Calculated properties

formula & symmetry & system & method & remark & result & observed \\
\hline
Sc2PdAuAg2 & Amm2 & - & PBEsol & - & volume 17.5 Å³ per atom & - \\
tetragonal InAl$_2$N$_3$ & #119 & +3% uniaxial strain along [110], other dimensions held & HSE06 & - & calculated band gap 2.73 eV & - \\
ZrTiHfS6 & Cm & - & rVV10 & doubtful & mean electron mass 0.78 electron masses & - \\
tetragonal BaS$_2$ & #140 & +1.5% biaxial strain in the (001) plane, other dimensions held & r²SCAN & - & mean distance to the nearest neighbour 2.510 Å; shortest distance from S to its first shell of neighbours 2.111 Å; longest distance from S to its first shell of neighbours 2.111 Å & - \\
triclinic Zr$_3$PtS$_4$Se$_2$Te$_2$ & #1 & - & r²SCAN+D3(BJ) & - & volume 24.7 Å³ per atom & - \\
orthorhombic Sr$_4$Pd$_4$Sb$_3$As & #44 & - & optB88-vdW & - & energy of formation -0.85 eV per atom & - \\
orthorhombic AgPS & #62 & - & PET-OMat-S (machine-learned potential) & - & bulk modulus 52 GPa & - \\
orthorhombic Na$_4$Ag$_2$PSb & #38 & - & r²SCAN & - & energy of formation -0.43 eV per atom & - \\
ZrPd & P4/nmm & on the lattice of TaPd & HSE06 & - & density of states within about 0.2 eV of the Fermi level 0.539 states/eV per atom & - \\
monoclinic Cu$_2$AgAu & #10 & - & PBEsol & - & density of states within about 0.2 eV of the Fermi level 0.304 states/eV per atom; mean Fermi velocity 10.21 10⁵ m/s; shear modulus (Hill average) 41.89 GPa; Young's modulus (Hill average) 115.2 GPa; Poisson's ratio (Hill average) 0.374; longitudinal speed of sound in a polycrystal 4.085 km/s & - \\
tetragonal HgTe & #136 & - & LDA+U+SOC & doubtful: so small a gap may close between the k-points & calculated band gap 0.07 eV & HgTe (zincblende, F-43m): band gap 0.0 eV (298 K, zero-gap, direct) \\
hexagonal SrCd$_2$Al$_3$ & #191 & - & PBEsol & - & density of states within about 0.2 eV of the Fermi level 0.438 states/eV per atom; shear modulus (Hill average) 23.48 GPa; Young's modulus (Hill average) 61.73 GPa; elastic constant C11 86.32 GPa; elastic constant C12 30.19 GPa; elastic constant C13 42.64 GPa & - \\
rhombohedral Sn$_2$Ge$_3$SSe$_4$ & #160 & - & vdW-DF2 & doubtful: it relaxed to a cell whose proportions differ from the given one's by over 8% & hole mass (harmonic mean over directions) 0.842 m_e & - \\
SnHgS2 & P-3m1 & - & r²SCAN & - & volume 26.7 Å³ per atom & - \\
monoclinic KAgTl$_2$O$_2$ & #8 & - & r²SCAN & - & lowest optical phonon at the zone centre (negative if imaginary) 38.51 cm⁻¹; mean electronic relative permittivity 6.929; long-wavelength refractive index (mean over directions) 2.632 & - \\
uzonite (As$_4$S$_5$) & - & at 4 GPa & HSE06+D3(BJ) & - & calculated smallest direct gap 2.375 eV & - \\